B3LYP-D4/C-PCM with no outer waters gives Cu(C2O4)2³⁻ (aq) (distorted T-shaped, singlet, ligand bound by 3 carboxyl O; ligand, in any protonation state: oxalate) a shortest bond length from Cu to the ligand's carboxyl O of 1.914 Å and a longest bond length from Cu to the ligand's carboxyl O of 2.291 Å.